First-principles data

## HCN adsorbed on Al/Cu-terminated η2-CuAl (001) (b < c < a axis convention)
detailed balance with unit sticking on RPBE//rev-vdW-DF2 results
remark: the same calculation in rev-vdW-DF2 missed its lab check on binding energies
log10 of the rate constant for desorption in s⁻¹ at 200 °C: 7.5
log10 of the rate constant for desorption in s⁻¹ at 300 °C: 9.0
log10 of the rate constant for desorption in s⁻¹ at 400 °C: 10.1

## BN (space group P6_3/mmc, no. 194), layered hexagonal structure, in tension along [2-1-10], other stresses relaxed
r2SCAN+rVV10 results
remark: past the first instability in r2SCAN+rVV10
transverse strain along [0001] at 25% tensile strain: -4.7 %
transverse strain along [0001] at 27.5% tensile strain: -5.9 %
transverse strain along [0001] at 30% tensile strain: -7.0 %
transverse strain along [0001] at 32.5% tensile strain: -8.6 %
transverse strain along [0001] at 35% tensile strain: -10.7 %
transverse strain along [0001] at 37.5% tensile strain: -12.8 %

## MgO, nearest-neighbor Sc_{Mg}–B_{Mg} pair, charge 0, atom: B with 2 O at 1.47 to 1.50 Å and 2 Mg at 2.51 to 2.53 Å, part of the defect
r2SCAN ΔSCF results
remark: such values missed their lab check, which had only other elements
B 1s BE shift referenced to the boron-on-magnesium defect with charge +1: -3.78 eV
initial-state contribution to the B 1s core-level shift relative to substitutional B on the Mg site in charge state +1: -2.72 eV
final-state screening term in ΔEB(B 1s) relative to B_Mg(q = +1): -1.06 eV

## In-Zn-O in the amorphous phase (In:Zn at. ratio 1:1), In atom (bonded to 6 O; 3.99 Å from the defect) at an O vacancy (charge 0; the missing O was bonded to 1 In and 2 Zn; nearest metals Zn at 1.4 Å, Zn at 1.7 Å, In at 1.9 Å, Zn at 3.4 Å and Zn at 3.5 Å)
HSE06 on r2SCAN geometries results
remark: such values missed their lab check, which had only other elements; a learned potential made the glass; the sign means little, as η is near 1
¹¹⁵In NQCC (C_Q): 167 MHz